Simulation summary

crystal & symmetry & system & experimental value & functional & remark & result \\
\hline
Zn3Ga5 & R-3m & neutral Zn vacancy, 32-atom cell & - & HISS & doubtful & electronic DOS in a window of about ±0.4 eV centered on the Fermi energy 0.316 states/eV per atom \\
Zr2PbC MAX phase & - & neutral antisite Zr on the Pb sublattice, supercell of 32 atoms & - & r2SCAN+SOC & - & electronic DOS in a window of about ±0.4 eV centered on the Fermi energy 0.481 states/eV per atom \\
W3Si5C8 & Pm & P substituting for C (site 7 of 8), 1 in 16 & - & PBEsol & - & ΔE_sub -0.1 eV \\
ZrNbCN & P3m1 & O substituting for N, 25% O & - & PBEsol & - & electronic DOS in a window of about ±0.4 eV centered on the Fermi energy 0.307 states/eV per atom \\
Cr & Im-3m & (311) surface, 3.8 Å film & - & HLE17 & doubtful: the run may have ended in a false, metastable or unconverged electronic or spin state & electronic DOS in a window of about ±0.2 eV centered on the Fermi energy 0.624 states/eV per atom; spin polarization near EF -10.04 %; maximum spin magnetic moment on a single atom 4.589 Bohr magnetons \\
Ga2Al3As4Sb & Imm2 & (010) surface, 8.2 Å film & - & r2SCAN-L & doubtful: it includes the strain energy of another functional's geometry & surface energy σ 0.7 J/m2 \\
Ca2Mg3Y & P4/mmm & - & - & OFR2 & doubtful: it includes the strain energy of another functional's geometry & enthalpy of formation -0.1 eV atom⁻¹ \\
Sr2Ag4GaSn3 & C222 & - & - & r2SCAN & - & electronic DOS in a window of about ±0.4 eV centered on the Fermi energy 0.448 states/eV per atom \\
barite (BaSO4) & - & - & formation enthalpy = -1473.2 kJ/mol (298 K) & LDA & doubtful: it includes the strain energy of another functional's geometry & enthalpy of formation -2.6 eV atom⁻¹ \\
RuPt2Al4(10-11) slab & R-3m & d_slab = 10.8 Å & - & MS-PBEl & doubtful: it includes the strain energy of another functional's geometry & surface energy σ 2.0 J/m2 \\
La3YPt8 & Cm & Ag substituting for Pt (site 1 of 4), 1 in 24 & - & r2SCAN+rVV10 & - & electronic DOS in a window of about ±0.4 eV centered on the Fermi energy 0.466 states/eV per atom \\
Zr2Pt2Ga(100) slab & C2/c & d_slab = 8.8 Å & - & HSE06 & - & E_vac − EF 3.9 eV \\
ordered ZrIn0.5Al0.5 & I-4m2 & Cd incorporated on the In sublattice, 11.1% Cd-doped & - & HISS & - & electronic DOS in a window of about ±0.4 eV centered on the Fermi energy 0.396 states/eV per atom \\
Hf3TiBi2P2 & P3m1 & - & - & PET-MAD-S 1.6 (machine-learned potential) & - & compression modulus 116 GPa \\
ordered CdS0.5Te0.5(010) slab & Pmc21 & d_slab = 7.5 Å & - & HISS+SOC & - & E_vac − E_VBM 5.8 eV \\
CsScMnBr6 & P312 & Cl substituting for Br, 5.56% Cl & - & r2SCAN & - & total magnetization of the cell 15 Bohr magnetons; maximum spin magnetic moment on a single atom 4.608 Bohr magnetons \\